First-principles data

At the r2SCAN ΔSCF on r2SCAN+rVV10 geometries level, a C atom (in C13H17HfO; bonded to H, 2 C and Hf; C-C 1.45 to 1.46 Å, C-Hf 2.49 Å) of the adsorbed product of the step O-H* + Hf(MeCp)2Me(OMe) → O-Hf(MeCp)2(OMe)* + CH4 on (0001)-oriented α-Al<sub>2</sub>O<sub>3</sub> with its surface hydroxylated to 15.3 bridging OH per nm² (adsorbed at an areal density of 0.73/nm²) (remark: not checked against measurements; the product may have lower forms) shows a core-level C 1s binding-energy shift (relative to C bonded to H, 2 C and Hf in gaseous Hf(MeCp)2Me(OMe), a mean over 4 such atoms) of -2.81 eV, an initial-state part of the C 1s shift (relative to C bonded to H, 2 C and Hf in gaseous Hf(MeCp)2Me(OMe), a mean over 4 such atoms) of -1.97 eV and a final-state (screening) part of the C 1s shift (relative to C bonded to H, 2 C and Hf in gaseous Hf(MeCp)2Me(OMe), a mean over 4 such atoms) of -0.84 eV.
According to r2SCAN ΔSCF on r2SCAN+rVV10 geometries, a C atom (in C3H9Si; bonded to 3 H and Si; one of 3 alike) of reacted SiMe3(NHSiMe3) (split into C3H9Si (on O) and C3H10NSi (on Hf)) on bare, unpassivated (-111) surface of the monoclinic polymorph of HfO<sub>2</sub> (adsorbed at an areal density of 0.76/nm²) (remark: not checked against measurements; other products may be lower) has a core-level C 1s binding-energy shift (relative to C bonded to 3 H and Si in gaseous SiMe3(NHSiMe3)) of -0.06 eV.
At the r2SCAN ΔSCF on r2SCAN+rVV10 geometries level, a C atom (in C2H5; bonded to 2 H and C, and to Al of the surface) of reacted GaEt3 (split into C4H10Ga (on Al and N) and C2H5 (on Al)) on pristine AlN(10-10) (adsorbed at an areal density of 1.08/nm²) (remark: not checked against measurements; other products may be lower) shows a core-level C 1s binding-energy shift relative to C bonded to 2 H, C and Ga in gaseous GaEt3 of -1.77 eV, a C 1s core-level binding energy shift, initial-state term, relative to C bonded to 2 H, C and Ga in triethylgallium vapor of -0.79 eV and a final-state (screening) part of the C 1s shift (relative to C bonded to 2 H, C and Ga in gaseous GaEt3) of -0.98 eV.
According to r2SCAN ΔSCF on r2SCAN+rVV10 geometries, a C atom (in C5H7O2; bonded to O and 3 C; one of 2 alike) of reacted acetylacetone (enol) (split into C5H7O2 (on C and Si) and H (on C)) on clean 4H-SiC (11-20) (adsorbed at an areal density of 0.93/nm²) (remark: not checked against measurements; other products may be lower) has a C 1s XPS chemical shift vs. C bonded to O and 2 C in gaseous acetylacetone, C–O 1.25 Å, C–C 1.43–1.50 Å of -1.75 eV, an initial-state part of the C 1s shift (relative to C bonded to O and 2 C in gaseous Hacac, C-O 1.25 Å, C-C 1.43 to 1.50 Å) of -0.01 eV and a final-state (screening) part of the C 1s shift (relative to C bonded to O and 2 C in gaseous Hacac, C-O 1.25 Å, C-C 1.43 to 1.50 Å) of -1.74 eV.
At the RPBE ΔSCF on r2SCAN+rVV10 geometries level, a C atom (in C10H9Ru; bonded to 2 C and Ru, and to Pt of the surface) of the adsorbed product of the step RuCp2 → C10H9Ru* + H* (RuCp2 dissociates at a C-H bond of a ring) on Pt(111), with a quarter layer of O in fcc hollows (2×2) (coverage 0.94 per nm²) (remark: not checked against measurements; the program warned about the relaxation's electronic state; the product may have lower forms) shows a C 1s core-level shift relative to C bonded to H, 2 C and Ru in gas-phase RuCp2 (adsorbate-free surface's work function added) of -0.13 eV.
According to RPBE ΔSCF on r2SCAN+rVV10 geometries, a C atom (bonded to 2 H and 2 C; one of 2 alike) of intact adsorbed (benzene)(1,3-cyclohexadiene)ruthenium on adsorbate-free Co(0001) (adsorbed at an areal density of 1.19/nm²) (remark: not checked against measurements; partly dissociated, with a bond stretched by over 18%; the hole is probably overscreened in this small cell; a charge-transfer final state, so the main line may lie higher) has a core-level C 1s binding-energy shift (relative to C bonded to 2 H and 2 C in gaseous Ru(C6H6)(chd), after adding the adsorbate-free surface's work function) of -0.10 eV.
According to HSE06 ΔSCF on r2SCAN+rVV10 geometries, a C atom (in C3H11AlNO3; bonded to 3 H and N; one of 3 alike) of the adsorbed product of the step O-AlH2(NMe3)* + O3 → O-AlH(NMe3)(OOOH)* (earlier: AlH3(NMe3) binds at O-H and loses H as H2) on α-cristobalite SiO<sub>2</sub>(101) slab with single (Q3) silanols at a coverage of 4.9 nm⁻² (adsorbed at an areal density of 0.61/nm²) (remark: not checked against measurements; the product may have lower forms) has a core-level C 1s binding-energy shift (relative to C bonded to 3 H and N in gaseous AlH3(NMe3)) of 0.15 eV.
According to r2SCAN ΔSCF on r2SCAN+rVV10 geometries, a C atom (bonded to H and 2 C, and to Ta of the surface; C-C 1.44 to 1.52 Å, C-surface Ta 2.37 Å; one of 4 alike) of intact adsorbed aniline on distorted cubic TaN(100) without adsorbates (adsorbed at an areal density of 0.65/nm²) (remark: not checked against measurements; the thin slab distorts; the surface is metastable, as it has a lower form; the slab is probably too thin, so it may be 0.4 eV off) has a core-level C 1s binding-energy shift (relative to C bonded to H and 2 C in gaseous aniline, a mean over 4 such atoms, after adding the adsorbate-free surface's work function) of -2.29 eV, an initial-state part of the C 1s shift (relative to C bonded to H and 2 C in gaseous aniline, a mean over 4 such atoms, after adding the adsorbate-free surface's work function) of 0.10 eV and a final-state (screening) part of the C 1s shift (relative to C bonded to H and 2 C in gaseous aniline, a mean over 4 such atoms, after adding the adsorbate-free surface's work function) of -2.39 eV.
At the r2SCAN ΔSCF on r2SCAN+rVV10 geometries level, a C atom (bonded to 2 C, and to 2 Rh of the surface) of intact adsorbed dicobalt hexacarbonyl tert-butylacetylene on adsorbate-free Rh(111) (adsorbed at an areal density of 1.01/nm²) (remark: not checked against measurements; partly dissociated, with a bond stretched by over 18%; at best metastable, as a reacted form is lower) shows a core-level C 1s binding-energy shift (relative to C bonded to 2 C and 2 Co in gaseous CCTBA, after adding the adsorbate-free surface's work function) of -1.56 eV, an initial-state part of the C 1s shift (relative to C bonded to 2 C and 2 Co in gaseous CCTBA, after adding the adsorbate-free surface's work function) of 0.78 eV and a final-state (screening) part of the C 1s shift (relative to C bonded to 2 C and 2 Co in gaseous CCTBA, after adding the adsorbate-free surface's work function) of -2.34 eV.
According to HSE06 ΔSCF, a C atom (bonded to 2 H at 1.09 to 1.10 Å and 2 C at 1.61 Å; bonded to the added H; 0.5 Å into the 4H-SiC from the interface at the Si face (0001) of 4H-SiC) at a regular C-C bond with added 2 H (charge 0; 0.6 Å into the 4H-SiC from the interface at the Si face (0001) of 4H-SiC) in a stack of SiO2 on the polar faces of 4H-SiC (model 4) (remark: atoms' shifts narrowly missed their lab check; one small model of the interface; the named bond stays whole, and another breaks) has a C 1s XPS peak shift toward higher binding energy relative to the mean line inside defect-free 4H-SiC of 2.29 eV.
At the PBEsol ΔSCF on r2SCAN+rVV10 geometries level, a C atom (in C2F3O2; bonded to 2 O and C) of reacted CF3COOH (split into C2F3O2 (on Cu) and H (on O)) on bare Cu2O(111) (coverage 0.81 per nm²) (remark: not checked against measurements; another termination may be more stable; the surface is metastable, as it has a lower form; includes a rearrangement of the slab; other products may be lower; less sure, as electrons probably drifted into a level that the hole pulls down) shows a C 1s core-level shift with respect to C bound to 2 O and another C in gaseous CF<sub>3</sub>COOH of -3.30 eV.
At the HSE06 ΔSCF on r2SCAN+rVV10 geometries level, a C atom (in C6H6N; bonded to H and 2 C; one of 5 alike) of the adsorbed product of the step OH* + aniline → NHPh* + H2O on (0001)-oriented hexagonal La<sub>2</sub>O<sub>3</sub> with a hydroxylated surface carrying 10.0 OH sites per nm² (adsorbed at an areal density of 0.83/nm²) (remark: not checked against measurements; one of several forms of this termination; the surface is metastable, as it has a lower form; the product may have lower forms; a little less sure, as it converged slowly) shows a core-level C 1s binding-energy shift (relative to C bonded to H and 2 C in gaseous aniline, C-C 1.39 to 1.40 Å) of -1.92 eV.